First-principles data

Q: What does harmonic transition-state theory on RPBE//rev-vdW-DF2 give for the surface reaction Rh(hfac)(CO)2* -> Rh(CF3C(O)CC(CF3)O)(CO)2* + H* over the (211) facet of Rh precovered with 5.6 Al per nm² (1.78 nm² cell, hfac: hexafluoroacetylacetonate) (remark: it may split as it lands; the barrier may be too low, as DFT didn't follow the whole path; may be too fast, as any rise to the separated fragments isn't counted)?
A: The log10 of the forward rate coefficient in s⁻¹ at 200 °C is -11.0, the log10 of the forward rate coefficient in s⁻¹ at 300 °C is -6.7 and the log10 of the forward rate coefficient in s⁻¹ at 400 °C is -3.6.

Q: What does harmonic transition-state theory on r2SCAN+rVV10//rev-vdW-DF2 give for the surface dissociation step CH3CH2CH2* + * → CH3CHCH2* + H* on Hf/N-terminated HfN(100) (remark: the same calculation in rev-vdW-DF2 missed its lab check on barriers)?
A: The log10 of the forward rate coefficient in s⁻¹ at 200 °C is 2.7, the log10 of the forward rate coefficient in s⁻¹ at 300 °C is 4.5, the log10 of the forward rate coefficient in s⁻¹ at 400 °C is 5.8 and the log10 of the reverse rate coefficient in s⁻¹ per surface site at 300 °C, for unit coverages of the reacting species is 3.7.

Task: estimate the harmonic transition-state theory on rev-vdW-DF2 result for the reaction H2* + Cl* → HCl* + H* on Si-terminated IrSi(011) (axes b < a < c) precovered with 8.9 Cl per nm² (in-plane cell area 1.57 nm²) (remark: this method missed its lab check on clean surfaces' barriers).
Answer: log10 of the forward reaction rate per site in s⁻¹ at unit coverages and 200 °C 5.9, log10 of the forward reaction rate per site in s⁻¹ at unit coverages and 300 °C 7.1, log10 of the forward reaction rate per site in s⁻¹ at unit coverages and 400 °C 8.0 and log10 of the reverse rate coefficient in s⁻¹ per surface site at 300 °C, for unit coverages of the reacting species 2.9

Q: What does harmonic transition-state theory on r2SCAN+rVV10//rev-vdW-DF2 give for the reaction cyclo[CH(CH3)CH2N(CH3)2SiHO]* → cyclo[CH(CH3)CH2N(CH3)2SiO]* + H* on Ni(111) (remark: the same calculation in rev-vdW-DF2 missed its lab check on barriers)?
A: The log10 of the forward rate coefficient in s⁻¹ at 200 °C is 13.0, the log10 of the forward rate coefficient in s⁻¹ at 300 °C is 13.0, the log10 of the forward rate coefficient in s⁻¹ at 400 °C is 13.0 and the log10 of the reverse rate coefficient in s⁻¹ per surface site at 300 °C, for unit coverages of the reacting species is 10.8.

Task: estimate the harmonic transition-state theory on RPBE//rev-vdW-DF2 result for the reaction Al(CH3CH(CH2)CH3)I2* → AlI2* + CH3CH(CH2)CH3* on Al/Cu-terminated η2-CuAl(001) (axes b < c < a).
Answer: log10 of the forward rate coefficient in s⁻¹ at 200 °C 5.9, log10 of the forward rate coefficient in s⁻¹ at 300 °C 7.0, log10 of the forward rate coefficient in s⁻¹ at 400 °C 7.8, log10 of the reverse rate coefficient in s⁻¹ per surface site at 300 °C, for unit coverages of the reacting species 8.5 and log10 of the probability of reaction per surface impingement from the gas at 300 °C -1.6

Task: estimate the harmonic transition-state theory on RPBE//rev-vdW-DF2 result for the elementary step cyclo[CCCCHCHCH]* → cyclo[CCCCCHCH]* + H* on the Si/Ti-terminated Ti5Si3(0001) surface (remark: the program warned about an electronic state).
Answer: log10 of the forward rate coefficient in s⁻¹ at 200 °C -10.4, log10 of the forward rate coefficient in s⁻¹ at 300 °C -6.2, log10 of the forward rate coefficient in s⁻¹ at 400 °C -3.2 and log10 of the reverse rate coefficient in s⁻¹ per surface site at 300 °C, for unit coverages of the reacting species -3.5

Task: estimate the harmonic transition-state theory on r2SCAN+rVV10//rev-vdW-DF2 result for the elementary step SiI3OCH3* → CH3O* + SiI3* over silicon-terminated ZrSi2(021) indexed with c < a < b (remark: the same calculation in rev-vdW-DF2 missed its lab check on barriers; the path may rise further; only an estimate, as no saddle converged; further bonds break past the saddle).
Answer: log10 of the forward rate coefficient in s⁻¹ at 200 °C 9.9, log10 of the forward rate coefficient in s⁻¹ at 300 °C 10.2, log10 of the forward rate coefficient in s⁻¹ at 400 °C 10.5, log10 of the reverse rate coefficient in s⁻¹ per surface site at 300 °C, for unit coverages of the reacting species -3.5 and log10 of the probability of reaction per surface impingement from the gas at 300 °C -1.1

Q: What does harmonic transition-state theory on rev-vdW-DF2 give for the reaction SiN(CH3)2* → N(CH3)2* + Si* on Ni/Si-terminated NiSi(010) (axes b < a < c) (remark: this method missed its lab check on barriers)?
A: The log10 of the forward rate coefficient in s⁻¹ at 200 °C is 11.0, the log10 of the forward rate coefficient in s⁻¹ at 300 °C is 11.4, the log10 of the forward rate coefficient in s⁻¹ at 400 °C is 11.7 and the log10 of the reverse rate coefficient in s⁻¹ per surface site at 300 °C, for unit coverages of the reacting species is 11.8.

Q: What does harmonic transition-state theory on optB88-vdW//rev-vdW-DF2 give for the reaction Ir(EtCp)(cod)* → Ir(cod)* + (EtCp)* on Ir(100) (cod: 1,5-cyclooctadiene) (remark: the same calculation in rev-vdW-DF2 missed its lab check on barriers; DFT didn't follow the whole path)?
A: The log10 of the forward rate coefficient in s⁻¹ at 200 °C is 10.8, the log10 of the forward rate coefficient in s⁻¹ at 300 °C is 11.1, the log10 of the forward rate coefficient in s⁻¹ at 400 °C is 11.4, the log10 of the reverse rate coefficient in s⁻¹ per surface site at 300 °C, for unit coverages of the reacting species is -23.4 and the log10 of the probability of reaction per surface impingement from the gas at 300 °C is 0.0.

Task: estimate the harmonic transition-state theory on rev-vdW-DF2 result for the reaction Ru(C2H5)Cp(CO)2* → Ru(C2H5)(CO)2* + (Cp)* on Ru(0001) precovered with 10.1 H per nm² (in-plane cell area 1.59 nm²) (remark: this method missed its lab check on clean surfaces' barriers; the barrier may be too high, as the path starts above the reactants' lowest state; the search may have missed a lower arrangement of the layer; DFT didn't follow the whole path; may be too fast, as any rise to the separated fragments isn't counted).
Answer: log10 of the forward rate coefficient in s⁻¹ at 200 °C -1.3, log10 of the forward rate coefficient in s⁻¹ at 300 °C 1.1, log10 of the forward rate coefficient in s⁻¹ at 400 °C 2.8 and log10 of the reactive sticking coefficient at 300 °C, neglecting site blocking by the layer 0.0

Q: What does harmonic transition-state theory on optB88-vdW//rev-vdW-DF2 give for the reaction AlCl3* + CuCl* → AlCl4* + Cu* on Al/Cu-terminated θ-CuAl2(101) (remark: the same calculation in rev-vdW-DF2 missed its lab check on barriers)?
A: The log10 of the forward reaction rate per site in s⁻¹ at unit coverages and 200 °C is 6.9, the log10 of the forward reaction rate per site in s⁻¹ at unit coverages and 300 °C is 7.8, the log10 of the forward reaction rate per site in s⁻¹ at unit coverages and 400 °C is 8.4 and the log10 of the reverse rate coefficient in s⁻¹ per surface site at 300 °C, for unit coverages of the reacting species is 10.9.

Q: What does harmonic transition-state theory on r2SCAN+rVV10//rev-vdW-DF2 give for the surface dissociation step CH3C* + * → CH2C* + H* on Co/Si-terminated CoSi2(110) (remark: the same calculation in rev-vdW-DF2 missed its lab check on barriers)?
A: The log10 of the forward rate coefficient in s⁻¹ at 200 °C is 2.7, the log10 of the forward rate coefficient in s⁻¹ at 300 °C is 4.4, the log10 of the forward rate coefficient in s⁻¹ at 400 °C is 5.5 and the log10 of the reverse rate coefficient in s⁻¹ per surface site at 300 °C, for unit coverages of the reacting species is 10.2.

Task: estimate the harmonic transition-state theory on optB88-vdW//rev-vdW-DF2 result for bond scission in HCHO* yielding CH2* + O* on Si-terminated HfSi(210) (axes chosen so that b < c < a) (remark: the same calculation in rev-vdW-DF2 missed its lab check on barriers).
Answer: log10 of the forward rate coefficient in s⁻¹ at 200 °C 6.5, log10 of the forward rate coefficient in s⁻¹ at 300 °C 7.8, log10 of the forward rate coefficient in s⁻¹ at 400 °C 8.6, log10 of the reverse rate coefficient in s⁻¹ per surface site at 300 °C, for unit coverages of the reacting species -7.4 and log10 of the probability of reaction per surface impingement from the gas at 300 °C 0.0

Q: What does harmonic transition-state theory on optB88-vdW//rev-vdW-DF2 give for the surface reaction CH3CHCH3_ads → CH3CHCH2_ads + H_ads on C54-type TiSi2(131) terminated by both Si and Ti atoms (axis convention a < b < c) (remark: the same calculation in rev-vdW-DF2 missed its lab check on barriers)?
A: The log10 of the forward rate coefficient in s⁻¹ at 200 °C is 7.5, the log10 of the forward rate coefficient in s⁻¹ at 300 °C is 8.6, the log10 of the forward rate coefficient in s⁻¹ at 400 °C is 9.4 and the log10 of the reverse rate coefficient in s⁻¹ per surface site at 300 °C, for unit coverages of the reacting species is 9.5.

Q: What does harmonic transition-state theory on rev-vdW-DF2 give for the surface reaction Al(CH3)2Cl* → Al(CH3)2* + Cl* over Al3Sc(111) (Al/Sc termination) at an acac coverage of 2.5 per nm² (2.03 nm² cell, acac: acetylacetonate) (remark: this method missed its lab check on clean surfaces' barriers; the barrier may be too high, as the path starts above the reactants' lowest state; may be too fast, as any rise to the separated fragments isn't counted)?
A: The log10 of the forward rate coefficient in s⁻¹ at 200 °C is 4.3, the log10 of the forward rate coefficient in s⁻¹ at 300 °C is 5.7, the log10 of the forward rate coefficient in s⁻¹ at 400 °C is 6.7 and the log10 of the reactive sticking coefficient at 300 °C, neglecting site blocking by the layer is -1.1.

Task: estimate the harmonic transition-state theory on RPBE//rev-vdW-DF2 result for the reaction AlCpI* → AlI* + (Cp)* on Al-terminated NiAl(100) (remark: an adsorbate's ring lies on the surface, and has nearly left its metal; the barrier may be far too high, as the path may not begin at the reactant's lowest pose; further bonds break past the saddle).
Answer: log10 of the forward rate coefficient in s⁻¹ at 200 °C 8.5, log10 of the forward rate coefficient in s⁻¹ at 300 °C 9.3 and log10 of the forward rate coefficient in s⁻¹ at 400 °C 9.9

Task: estimate the harmonic transition-state theory on rev-vdW-DF2 result for the reaction Ru(dmbd)(CO)3* → Ru(CH3C(CH2)C(CH2)CH2)(CO)3* + H* on Al-terminated RuAl(100) precovered with 16.1 H per nm² (1.61 nm² cell, dmbd: 2,3-dimethylbutadiene) (remark: this method missed its lab check on clean surfaces' barriers; may be too fast, as any rise to the separated fragments isn't counted).
Answer: log10 of the forward rate coefficient in s⁻¹ at 200 °C 5.4, log10 of the forward rate coefficient in s⁻¹ at 300 °C 6.6, log10 of the forward rate coefficient in s⁻¹ at 400 °C 7.5 and log10 of the reactive sticking coefficient at 300 °C, neglecting site blocking by the layer 0.0

Q: What does harmonic transition-state theory on optB88-vdW//rev-vdW-DF2 give for the reaction Mo((CH3)3CN)2(CH3NCH2)(N(CH3)2)* → Mo((CH3)3CN)2(N(CH3)2)* + CH3NCH2* on Mo/Si-terminated tetragonal MoSi2(110) (remark: the same calculation in rev-vdW-DF2 missed its lab check on barriers; the barrier may be too low, as DFT didn't follow the whole path)?
A: The log10 of the forward rate coefficient in s⁻¹ at 200 °C is 9.2, the log10 of the forward rate coefficient in s⁻¹ at 300 °C is 9.9, the log10 of the forward rate coefficient in s⁻¹ at 400 °C is 10.4 and the log10 of the reverse rate coefficient in s⁻¹ per surface site at 300 °C, for unit coverages of the reacting species is -2.4.

Q: What does harmonic transition-state theory on RPBE//rev-vdW-DF2 give for HCHO* → CH2* + O* on Mo(110) precovered with 3.6 PF3/nm² (in-plane cell area 1.12 nm²)?
A: The log10 of the forward rate coefficient in s⁻¹ at 200 °C is 9.5, the log10 of the forward rate coefficient in s⁻¹ at 300 °C is 10.2, the log10 of the forward rate coefficient in s⁻¹ at 400 °C is 10.7 and the log10 of the reverse rate coefficient in s⁻¹ per surface site at 300 °C, for unit coverages of the reacting species is -6.2.

Task: estimate the harmonic transition-state theory on r2SCAN+rVV10//rev-vdW-DF2 result for the reaction PF* → F* + P* on Si-terminated Mo5Si3(110) (remark: the same calculation in rev-vdW-DF2 missed its lab check on barriers).
Answer: log10 of the forward rate coefficient in s⁻¹ at 200 °C 9.9, log10 of the forward rate coefficient in s⁻¹ at 300 °C 10.3, log10 of the forward rate coefficient in s⁻¹ at 400 °C 10.6 and log10 of the reverse rate coefficient in s⁻¹ per surface site at 300 °C, for unit coverages of the reacting species -0.3

Task: estimate the harmonic transition-state theory on rev-vdW-DF2 result for the step in which adsorbed CH2C(O)CHC(O)O and adsorbed O react to give adsorbed CHC(O)CHC(O)O and adsorbed OH on Pt(111) (remark: this method missed its lab check on barriers).
Answer: log10 of the forward reaction rate per site in s⁻¹ at unit coverages and 200 °C -2.1, log10 of the forward reaction rate per site in s⁻¹ at unit coverages and 300 °C 0.6, log10 of the forward reaction rate per site in s⁻¹ at unit coverages and 400 °C 2.4 and log10 of the reverse rate coefficient in s⁻¹ per surface site at 300 °C, for unit coverages of the reacting species 3.1

Q: What does harmonic transition-state theory on rev-vdW-DF2 give for Al(C2H5)2Cl(ads) → Al(C2H5)Cl(ads) + C2H5(ads) on Ni2Al3(10-11) with Al termination (remark: this method missed its lab check on barriers)?
A: The log10 of the forward rate coefficient in s⁻¹ at 200 °C is 9.7, the log10 of the forward rate coefficient in s⁻¹ at 300 °C is 10.1, the log10 of the forward rate coefficient in s⁻¹ at 400 °C is 10.3, the log10 of the reverse rate coefficient in s⁻¹ per surface site at 300 °C, for unit coverages of the reacting species is 7.1 and the log10 of the probability of reaction per surface impingement from the gas at 300 °C is 0.0.

Task: estimate the harmonic transition-state theory on rev-vdW-DF2 result for the reaction Al(CH3)* → Al* + CH3* on Al/Co-terminated CoAl(110) precovered with 7.7 Al(CH3) per nm² (0.91 nm² cell) (remark: this method missed its lab check on clean surfaces' barriers; no saddle, and the path may rise further).
Answer: log10 of the forward rate coefficient in s⁻¹ at 200 °C -10.8, log10 of the forward rate coefficient in s⁻¹ at 300 °C -6.4, log10 of the forward rate coefficient in s⁻¹ at 400 °C -3.2 and log10 of the reverse rate coefficient in s⁻¹ per surface site at 300 °C, for unit coverages of the reacting species 9.9

Q: What does harmonic transition-state theory on optB88-vdW//rev-vdW-DF2 give for the reaction Cu(P(CH3)3)(acac)* → Cu(CH3C(O)CHC(CH2)O)(P(CH3)3)* + H* on Cu(111) (acac: acetylacetonate) (remark: the same calculation in rev-vdW-DF2 missed its lab check on barriers)?
A: The log10 of the forward rate coefficient in s⁻¹ at 200 °C is 1.2, the log10 of the forward rate coefficient in s⁻¹ at 300 °C is 3.1, the log10 of the forward rate coefficient in s⁻¹ at 400 °C is 4.5, the log10 of the reverse rate coefficient in s⁻¹ per surface site at 300 °C, for unit coverages of the reacting species is 6.8 and the log10 of the probability of reaction per surface impingement from the gas at 300 °C is 0.0.

Q: What does harmonic transition-state theory on optB88-vdW//rev-vdW-DF2 give for Si3H8* → SiH3SiH2* + SiH3* on Br-precovered, Si-terminated NbSi2(10-12) (6.5 Br/nm²) (in-plane cell area 1.53 nm²) (remark: the same calculation in rev-vdW-DF2 missed its lab check on clean surfaces' barriers; the surface itself rearranges; an adsorbed state may be short-lived; the layer rearranges into a higher form than its reference, and a lower one may exist; only an estimate, as no saddle converged)?
A: The log10 of the forward rate coefficient in s⁻¹ at 200 °C is -17.1, the log10 of the forward rate coefficient in s⁻¹ at 300 °C is -12.5 and the log10 of the forward rate coefficient in s⁻¹ at 400 °C is -9.4.

Q: What does harmonic transition-state theory on RPBE//rev-vdW-DF2 give for SiH2I2* dissociation to SiHI2* + H* over Si-precovered, Si-terminated tetragonal WSi2(112) (14.5 adatoms/nm²) (in-plane cell area 1.24 nm²) (remark: the surface itself rearranges; the layer rearranges into a lower form than its reference; an adsorbed state may be short-lived; the search may have missed a lower arrangement of the layer; the reactant is unbound in this method, so this means little)?
A: The log10 of the forward rate coefficient in s⁻¹ at 200 °C is 7.7, the log10 of the forward rate coefficient in s⁻¹ at 300 °C is 8.5 and the log10 of the forward rate coefficient in s⁻¹ at 400 °C is 9.1.

Q: What does harmonic transition-state theory on optB88-vdW//rev-vdW-DF2 give for the reaction Si2H6* → 2 SiH3* on Co/Si-terminated CoSi(100) precovered with 1.9 (Cp) per nm² (in-plane cell area 1.56 nm²) (remark: the same calculation in rev-vdW-DF2 missed its lab check on clean surfaces' barriers; it may split as it lands)?
A: The log10 of the forward rate coefficient in s⁻¹ at 200 °C is 6.8, the log10 of the forward rate coefficient in s⁻¹ at 300 °C is 7.8 and the log10 of the forward rate coefficient in s⁻¹ at 400 °C is 8.5.

Q: What does harmonic transition-state theory on RPBE//rev-vdW-DF2 give for the reaction I2* → 2 I* on Al-terminated D023-ZrAl3(110) (remark: no saddle was found on the path)?
A: The log10 of the forward rate coefficient in s⁻¹ at 200 °C is 12.9, the log10 of the forward rate coefficient in s⁻¹ at 300 °C is 13.0, the log10 of the forward rate coefficient in s⁻¹ at 400 °C is 13.1, the log10 of the reverse rate coefficient in s⁻¹ per surface site at 300 °C, for unit coverages of the reacting species is -7.0 and the log10 of the probability of reaction per surface impingement from the gas at 300 °C is 0.0.

Task: estimate the harmonic transition-state theory on rev-vdW-DF2 result for the reaction AlH(CH3)2* → AlH(CH3)* + CH3* on Al/Rh-terminated RhAl(110) precovered with 11.9 F per nm² (1.01 nm² cell) (remark: this method missed its lab check on clean surfaces' barriers; the surface itself rearranges; an adsorbed state may be short-lived; it may split as it lands; the layer has a lower arrangement that the search missed; may include a further rebuilding of the surface; may be too fast, as any rise to the separated fragments isn't counted).
Answer: log10 of the forward rate coefficient in s⁻¹ at 200 °C 10.8, log10 of the forward rate coefficient in s⁻¹ at 300 °C 11.2 and log10 of the forward rate coefficient in s⁻¹ at 400 °C 11.5